DFT results

| Formula | Symmetry | Theory | Formation energy from the elements [eV atom⁻¹] |
|---|---|---|---|
| CmIr2P2 | P4/nmm | r2SCAN meta-GGA | -1.04 |
| FePd4Cu3 | C2/m | r2SCAN meta-GGA | -0.07 |
| InSnSbS | R3m | r2SCAN+rVV10 | -0.26 |
| LaTiPd6 | P4/mmm | r2SCAN meta-GGA | -0.71 |
| Pd(BF4)2 | C2/m | r2SCAN+rVV10 | -2.58 |
| CsLuF4 | Cmcm | r2SCAN meta-GGA | -3.91 |
| Ba2GaSnN | P21/m | r2SCAN+rVV10 | -0.80 |
| vanadium(III) metaphosphate | Cc | r2SCAN+U | -2.46 |
| Co2Rh5Ir2 | C2/m | r2SCAN meta-GGA | 0.03 |
| Ce2H2BrCl3 | P3m1 | r2SCAN+rVV10 | -1.99 |
| Mg5AgSn4 | P4/mmm | r2SCAN meta-GGA | -0.09 |
| BaSrPd2Ga2 | P-3m1 | r2SCAN meta-GGA | -0.66 |
| Na2NiPoO6 | P-31c | r2SCAN+U | -1.21 |
| CaRh2Ga9 | P6/mmm | r2SCAN meta-GGA | -0.42 |
| YRhInGa4 | P4/mmm | r2SCAN meta-GGA | -0.60 |
| Li3YPu2S6 | C2/m | r2SCAN meta-GGA | -1.98 |
| K3LaPu2S6 | C2/m | r2SCAN+rVV10 | -2.05 |
| FrK2As | Fm-3m | r2SCAN+rVV10 | -0.44 |
| SrTeS3 | Pna2_1 | r2SCAN+rVV10 | -1.01 |
| Hf2V2Rh | I4/mmm | r2SCAN meta-GGA | -0.39 |
| CuTaPS5 | P-1 | r2SCAN+rVV10 | -0.64 |
| AgZn4Al | C2/c | r2SCAN meta-GGA | 0.02 |
| Y3Pd2Pt | P2_1/m | r2SCAN meta-GGA | -1.07 |
| La6Mg5Al | Cmmm | r2SCAN meta-GGA | -0.17 |